{"formula": "tetragonal BaSr2Zn(110) slab", "sg": "P4mm, no. 99", "case": "film thickness 5.7 Å", "xc": "vdW-DF-cx", "remark": "doubtful: it includes the strain energy of another functional's geometry", "specific surface energy [J/m²]": 0.68}
{"formula": "orthorhombic B3AlNAs3", "sg": "Amm2, no. 38", "xc": "HSE06", "cell volume per atom [A^3/atom]": 13.1}
{"formula": "Sn5HgSe6", "sg": "C2/m", "case": "neutral Sn vacancy (site 1 of 3), 36-atom cell", "xc": "r²SCAN", "D(E) averaged from about 0.4 eV below to about 0.4 eV above E_F [states/eV per atom]": 0.318}
{"formula": "rhombohedral Ti2In2N(10-11) slab", "sg": "R-3m, no. 166", "case": "film thickness 10.8 Å", "xc": "HISS", "D(E) averaged from about 0.2 eV below to about 0.2 eV above E_F [states/eV per atom]": 0.379}
{"formula": "rhombohedral LaYGeSe(11-20) slab", "sg": "R3m, no. 160", "case": "film thickness 8.4 Å", "xc": "WC", "D(E) averaged from about 0.2 eV below to about 0.2 eV above E_F [states/eV per atom]": 0.562}
{"formula": "orthorhombic BaZnO2", "sg": "Cmcm, no. 63", "xc": "PBEsol", "ΔH_f [eV per atom]": -2.10}
{"formula": "NbRu5NiAl5", "sg": "I-4m2", "case": "neutral N interstitial, 24-atom cell", "xc": "vdW-DF-cx", "D(E) averaged from about 0.4 eV below to about 0.4 eV above E_F [states/eV per atom]": 0.276}
{"formula": "Zr2NbSb", "sg": "P4/mmm", "xc": "PET-OMat-S (machine-learned potential)", "bulk modulus [GPa]": 115}